Relaxed structures from a DFT study of these cases:
- solid Nd(C5H4SiMe3)3 (C5H4SiMe3 has SMILES C[Si](C)(C)c1cc[cH-]c1); molecular crystal
- gaseous Nd(C5H4SiMe3)3 (C5H4SiMe3 has SMILES C[Si](C)(C)c1cc[cH-]c1)

They can include metastable forms, forms that only their symmetry keeps from distorting, and reference structures, such as a clean host or a free molecule. Many lattices were held, and may come from another functional.

The crystal (NdSi3C24H39), relaxed in rev-vdW-DF2 with the lattice free:
{"group": "Pbca", "cell": {"a": 8.255, "b": 21.868, "c": 28.955}, "sites": [["C", "8c", 0.0332, 0.5887, 0.5117], ["C", "8c", 0.0625, 0.5834, 0.856], ["C", "8c", 0.0633, 0.068, 0.1874], ["C", "8c", 0.0651, 0.0947, 0.8503], ["C", "8c", 0.0668, 0.7187, 0.7867], ["C", "8c", 0.0727, 0.5808, 0.1844], ["C", "8c", 0.0881, 0.7181, 0.2798], ["C", "8c", 0.0962, 0.0875, 0.5107], ["C", "8c", 0.1392, 0.7327, 0.4697], ["C", "8c", 0.1469, 0.2041, 0.4238], ["C", "8c", 0.1544, 0.2316, 0.9238], ["C", "8c", 0.1788, 0.2439, 0.8124], ["C", "8c", 0.2075, 0.1923, 0.082], ["C", "8c", 0.2104, 0.694, 0.8078], ["C", "8c", 0.2113, 0.7136, 0.9516], ["C", "8c", 0.2168, 0.2433, 0.5816], ["C", "8c", 0.2231, 0.1709, 0.1287], ["C", "8c", 0.2244, 0.6806, 0.4523], ["C", "8c", 0.2269, 0.5442, 0.425], ["C", "8c", 0.2363, 0.5674, 0.7633], ["C", "8c", 0.2391, 0.2234, 0.6281], ["C", "8c", 0.2454, 0.7021, 0.2963], ["C", "8c", 0.2456, 0.2242, 0.1567], ["C", "8c", 0.2491, 0.0376, 0.097], ["H", "8c", 0.0007, 0.1876, 0.2356], ["H", "8c", 0.014, 0.5994, 0.009], ["H", "8c", 0.0278, 0.625, 0.5381], ["H", "8c", 0.0359, 0.7316, 0.4932], ["H", "8c", 0.0372, 0.0896, 0.3362], ["H", "8c", 0.038, 0.6158, 0.668], ["H", "8c", 0.04, 0.5444, 0.5298], ["H", "8c", 0.0418, 0.193, 0.7227], ["H", "8c", 0.0439, 0.045, 0.8517], ["H", "8c", 0.0542, 0.1771, 0.4062], ["H", "8c", 0.0542, 0.0928, 0.6613], ["H", "8c", 0.0569, 0.2413, 0.8268], ["H", "8c", 0.0571, 0.5759, 0.3281], ["H", "8c", 0.0603, 0.6061, 0.89], ["H", "8c", 0.0634, 0.5345, 0.1993], ["H", "8c", 0.0653, 0.1114, 0.8861], ["H", "8c", 0.069, 0.0944, 0.2197], ["H", "8c", 0.0694, 0.5338, 0.8624], ["H", "8c", 0.071, 0.2016, 0.9056], ["H", "8c", 0.0711, 0.0193, 0.1969], ["H", "8c", 0.0747, 0.6139, 0.2131], ["H", "8c", 0.0815, 0.09, 0.0077], ["H", "8c", 0.0865, 0.0395, 0.5219], ["H", "8c", 0.0989, 0.1164, 0.5419], ["H", "8c", 0.1198, 0.5464, 0.4023], ["H", "8c", 0.1223, 0.5754, 0.7444], ["H", "8c", 0.1421, 0.0419, 0.0745], ["H", "8c", 0.1431, 0.5482, 0.0759], ["H", "8c", 0.1633, 0.0819, 0.7407], ["H", "8c", 0.1655, 0.0537, 0.4035], ["H", "8c", 0.1744, 0.6667, 0.9592], ["H", "8c", 0.1925, 0.1636, 0.0515], ["H", "8c", 0.2012, 0.1565, 0.2956], ["H", "8c", 0.2111, 0.2146, 0.5509], ["H", "8c", 0.2374, 0.7247, 0.1941], ["H", "8c", 0.2376, 0.0033, 0.9376], ["H", "8c", 0.2421, 0.0106, 0.6079], ["H", "8c", 0.2472, 0.676, 0.6393], ["H", "8c", 0.2482, 0.5177, 0.7691], ["Nd", "8c", 0.0733, 0.732, 0.375], ["Si", "8c", 0.2171, 0.6004, 0.4743], ["Si", "8c", 0.2382, 0.0898, 0.1487], ["Si", "8c", 0.2383, 0.6107, 0.8197]]}

A free molecule (24 C, 39 H, 1 Nd and 3 Si atoms), relaxed in rev-vdW-DF2:
67
pbc="F F F"
H 2.766 0.281 1.455
H 3.862 1.135 0.349
H 2.289 0.627 -0.239
H 3.343 4.181 -0.284
H 1.828 4.951 0.247
H 1.8 3.712 -1.031
H 2.497 4.132 3.211
H 3.989 3.307 2.691
H 2.755 2.422 3.62
H -4.067 -0.086 1.072
H -5.415 -1.246 1.074
H -4.23 -1.269 -0.249
H -3.32 -4.87 1.881
H -3.73 -4.288 0.253
H -4.954 -4.242 1.543
H -3.017 -2.845 4.243
H -4.646 -2.21 3.907
H -3.26 -1.103 3.98
H 2.594 2.298 -3.633
H 4.123 1.395 -3.585
H 3.31 1.841 -2.069
H 2.628 -2.462 -2.408
H 4.146 -1.636 -2.814
H 3.337 -1.294 -1.266
H 1.457 -1.552 -5.111
H 2.987 -0.724 -5.498
H 1.443 0.168 -5.557
H -2.369 0.755 2.927
H -3.029 2.214 0.752
H 1.777 -1.792 2.144
H 1.339 -2.862 -0.302
H -2.389 1.752 -1.915
H -2.718 -0.925 -2.107
H 0.278 1.012 3.333
H -0.79 3.377 -0.18
H -0.606 -1.4 3.32
H -1.317 -3.154 -0.611
H 0.221 2.295 -2.276
H -0.31 -2.025 -2.579
C 2.806 1.036 0.653
C 2.275 3.999 -0.08
C 2.904 3.18 2.835
C -4.345 -1.126 0.838
C -3.883 -4.102 1.329
C -3.58 -2.105 3.652
C 3.138 1.5 -3.101
C 3.163 -1.501 -2.334
C 2.007 -0.603 -5.008
C -1.678 1.328 2.311
C -2.026 2.094 1.162
C 0.802 -1.997 1.701
C 0.572 -2.571 0.415
C -1.6 1.023 -2.089
C -1.771 -0.389 -2.178
C -0.292 1.476 2.527
C -0.852 2.724 0.689
C -0.45 -1.81 2.323
C -0.82 -2.725 0.259
C -0.228 1.302 -2.268
C -0.504 -0.963 -2.436
C 0.247 2.335 1.513
C -1.485 -2.23 1.43
C 0.48 0.07 -2.481
Si 2.054 2.677 1.237
Si -3.311 -2.374 1.809
Si 2.198 -0.129 -3.195
Nd -0.426 0.009 0.197

A free molecule (24 C, 39 H, 1 Nd and 3 Si atoms), relaxed in rev-vdW-DF2:
67
pbc="F F F"
H 3.846 1.15 0.154
H 2.202 0.769 -0.314
H 2.803 0.302 1.314
H 2.106 5.071 0.331
H 1.898 3.861 -0.957
H 3.521 4.206 -0.32
H 2.974 4.097 3.237
H 4.342 3.177 2.559
H 3.124 2.357 3.565
H -2.85 -4.325 -0.503
H -3.19 -2.737 -1.23
H -4.505 -3.679 -0.491
H -3.385 -3.372 3.644
H -2.99 -4.735 2.574
H -4.649 -4.081 2.607
H -4.02 -0.591 2.473
H -5.257 -1.3 1.413
H -3.967 -0.29 0.721
H 3.78 0.891 -3.861
H 3.104 1.611 -2.384
H 2.323 1.904 -3.956
H 2.089 -2.598 -1.997
H 3.576 -2.079 -2.823
H 3.132 -1.358 -1.258
H 0.712 -1.973 -4.763
H 2.24 -1.332 -5.416
H 0.766 -0.326 -5.428
H -2.183 1.166 3.271
H -2.868 2.579 1.081
H 1.451 -1.096 3.036
H 1.964 -2.272 0.652
H -2.316 2.223 -1.524
H -3.087 -0.362 -1.555
H 0.49 1.291 3.547
H -0.616 3.593 0.004
H -1.201 -1.158 3.437
H -0.372 -3.073 -0.397
H 0.294 2.322 -2.166
H -0.955 -1.859 -2.223
C 2.817 1.098 0.551
C 2.461 4.096 -0.039
C 3.266 3.132 2.795
C -3.443 -3.403 -0.391
C -3.582 -3.809 2.652
C -4.185 -1.054 1.486
C 2.84 1.146 -3.346
C 2.728 -1.726 -2.214
C 1.335 -1.068 -4.846
C -1.491 1.678 2.603
C -1.853 2.424 1.446
C 0.709 -1.5 2.348
C 0.979 -2.118 1.092
C -1.676 1.37 -1.742
C -2.077 0.006 -1.737
C -0.09 1.761 2.754
C -0.672 2.973 0.898
C -0.684 -1.542 2.558
C -0.25 -2.544 0.547
C -0.305 1.416 -2.065
C -0.953 -0.778 -2.096
C 0.443 2.552 1.685
C -1.312 -2.168 1.43
C 0.172 0.077 -2.291
Si 2.244 2.761 1.265
Si -3.122 -2.602 1.282
Si 1.77 -0.393 -3.142
Nd -0.397 0.243 0.461
